MACE-MPA-0 (machine-learned potential) predicts that selenium-site antimony (next to 3 Cd and 1 Mg) in tetragonal MgCd6ZnSe8 in P-42m (on 1 of 16 sublattice sites) has a ΔE_sub of 1.86 eV.
r2SCAN gives cobalt-site platinum in CsCl-type CoAl (on 1 of 16 sublattice sites) a ΔE_sub of -0.59 eV.
rev-vdW-DF2 predicts that carbon-site arsenic (site 2 of 7) in monoclinic Sn2Si6C7Ge in Cm (on 1 of 14 sublattice sites) (remark: doubtful: it includes the strain energy of another functional's geometry) has a ΔE_sub of 3.00 eV.
r²SCAN+rVV10 gives tin-site bismuth in kesterite MgCu2SnSe4 (on 1 of 4 sublattice sites) a ΔE_sub of 1.02 eV.